Computed values

compound; symmetry; theory; average S-site bond length (first coordination sphere) [Å]
RbNa2Sc3S6; Cm; hybrid DFT (HSE06); 2.707
InAcS₂; P2₁/m, No. 11; DFT (r2SCAN); 3.011